Computed values

We ran DFT-r2SCAN on TaMo2Cr (F-43m, #216) and found that its real part of the dielectric function at 633 nm is 2.2 and its imaginary relative permittivity (2nk) at 633 nm is 30.
We ran DFT-r2SCAN on Ba2In6Sn3 (P-62m) and found that its real part of the dielectric function at 633 nm is -5.7 and its imaginary relative permittivity (2nk) at 633 nm is 25.
When Y2Pd6As3 (P-62m) is calculated with DFT-r2SCAN, the real part of the dielectric function at 633 nm is -0.07 and the imaginary relative permittivity (2nk) at 633 nm is 19.
When TiRhP (P-62m, #189) is calculated with DFT-r2SCAN, the real part of the dielectric function at 633 nm is 3.8 and the imaginary relative permittivity (2nk) at 633 nm is 17.